| formula | symmetry | functional | net magnetization [μB per atom] |
|---|---|---|---|
| AlGaIn₂P₄ | Pc | r²SCAN+rVV10 | 0.00 |